Within RPBE//rev-vdW-DF2, SiN(C(CH3)(NCH3))(CH3) on a (10-15)-oriented Ru surface (remark: the same calculation in rev-vdW-DF2 missed its lab check) is found to have a formation energy ΔEf with respect to gaseous CH4, NH3, SiH4 and H2 of 2.27 eV.
Within RPBE//rev-vdW-DF2, BHBr_ads on molybdenum (321) (remark: the same calculation in rev-vdW-DF2 missed its lab check; some starts fell apart, so it may be short-lived) is found to have a formation energy E_f with respect to gaseous BH3, HBr and H2 of -2.12 eV.
fluorine interstitial in low-density a-InGaZnO4 with a density of 4.75 g cm⁻³ (site of a twofold-coordinated fluoride anion at charge -1, F–In distances of 2.17 and 2.25 Å, Fermi energy at the conduction band edge, with respect to ½F2) was studied in HSE06 (remark: a learned potential made the glass; not checked against measurements; one site in one model), where its E_form, charge state -1 equals -3.27 eV.